Computed values

1. bare TiN(100), surface N atom (bonded to 5 Ti, and to Ti of the adsorbate; level with the adsorbate-free surface's top heavy atom) beside the adsorbed product of the step TiCl3* → TiCl2* + Cl* (earlier: TiCl4 dissociates at its bond to Cl), coverage 0.86 per nm²: r2SCAN+rVV10 (remark: the product may have lower forms) distance from N to its nearest bonded Ti neighbour 2.05 Å, max. N-Ti bond distance 2.20 Å, substrate–adsorbate bond distance d(N–Ti) 1.88 Å